At the HSE06@PBE level, a sheet of Pb4SSe2Te (remark: doubtful) shows an ionization potential (IP) of 4.76 eV.
At the r²SCAN level, a film, in (110) orientation, of LiAlF₄ (approximately 9 Å thick) shows an ionization potential (IP) of 10.14 eV.
According to DFT-LDA, the (100) facet of InGaAlAs₃ (Imm2) (film thickness 8.2 Å) has an ionization potential (IP) of 5.10 eV.
At the GGA-PBE level, a sheet of SnPtSeS3 shows an ionization potential (IP) of 5.73 eV.
At the HSEsol level, the (100) facet of ordered Ge₀.₈Si₀.₂ (C2/m) (5.7 Å thick hydrogen-passivated film) (remark: doubtful: the cell's symmetry or starting geometry may have kept it from a lower structure) shows an ionization potential (IP) of 5.44 eV.
At the PBE+D3(BJ) level, a nanosheet of BiSbS₃ (Cm) (2-layer) (remark: doubtful) shows an ionization potential (IP) of 6.10 eV.
At the GGA-PBEsol level, the (11-20) surface of Cs2NaBr3 (P-3m1) (7.1 Å film) shows an ionization potential (IP) of 5.33 eV.
According to DFT-LDA, a sheet of HfZrS4 (C2/m) (2 layers) has an ionization potential (IP) of 6.57 eV.